Simulation summary

Task: estimate the optPBE-vdW result for ordered SnS1.5Se0.5 (C2/m).
Answer: calculated VBM–CBM gap 0.6 eV

Task: estimate the PET-OMat-S (machine-learned potential) result for NbRu2 (Immm).
Answer: cell volume per atom 15 Å³/atom

Q: What does SevenNet-l3i5 (machine-learned potential) give for TiNb7 (P4/mmm)?
A: The cell volume per atom is 18 Å³/atom.

Q: What does PET-MAD-S 1.6 (machine-learned potential) give for Pb4CdTe5 (I4/m)?
A: The ΔHf is -0.5 eV atom⁻¹.

Task: estimate the MACE-MPA-0 (machine-learned potential) result for BaAuSn (P6_3/mmc) (remark: without LO-TO splitting).
Answer: highest Γ-point phonon frequency 122 cm⁻¹

Task: estimate the PBEsol result for Pt3In2S2 (R-3m).
Answer: ΔHf -0.4 eV atom⁻¹

Q: What does RS-DDH+SOC give for ScGaF6 (R-3)?
A: The calculated smallest valence-to-conduction band gap at the same k-point is 12.35 eV.

Task: estimate the PBEsol result for Zr2NbC3 (I4/mmm).
Answer: ρ0 × λ (∥ c) 12.10 10⁻¹⁶ Ω m²

Task: estimate the r2SCAN+D3(BJ) result for Ba2SrCaTa2O9 (P-3m1).
Answer: harmonic average of the effective mass of holes over crystal directions 1.457 m_e and maximum phonon frequency at Γ (simulation cell) 856.5 cm⁻¹

Q: What does r2SCAN give for CaIrZn (Imma)?
A: The electron-phonon coupling strength λ is 0.967 and the electronic mean free path at room temperature is 2.537 nm.

Task: estimate the HSE06 result for Mg2HgZn3O6 (P3m1).
Answer: cell volume per atom 13 Å³/atom

Q: What does r2SCAN give for Ba3La (Pm-3m)?
A: The mean Fermi speed is 2.572 10⁵ m/s.